Computed values

Task: estimate the PET-OMat-S (machine-learned potential) result for a neutral Ta interstitial in TaRuSb (space group F-43m) (24-atom cell, from the pure elements).
Answer: E_f 1.5 eV